First-principles data

According to r2SCAN+rVV10, BaK₂O₂ (P3̄m1) has a total magnetic moment per atom of 0.00 Bohr magnetons per atom.
At the r²SCAN level, OsSbSe (P2₁/c) shows a total magnetic moment per atom of 0.00 Bohr magnetons per atom.
At the r2SCANh level, S₄SnZn₂ (I4̄) shows a total magnetic moment per atom of 0.00 Bohr magnetons per atom.
According to HSE, AgNaO (I4/mmm) has a total magnetic moment per atom of 0.00 Bohr magnetons per atom.
According to r²SCAN, Cs2In7Sb (P-4m2) has a total magnetic moment per atom of 0.00 Bohr magnetons per atom.
According to r2SCAN+rVV10, insoluble anhydrite (CaO₄S) has a total magnetic moment per atom of 0.00 Bohr magnetons per atom.
At the r²SCAN level, Ag2SiTe2Se (Cmc21) shows a total magnetic moment per atom of 0.00 Bohr magnetons per atom.
According to r²SCAN, AsGeMo (C2/m) has a total magnetic moment per atom of 0.00 Bohr magnetons per atom.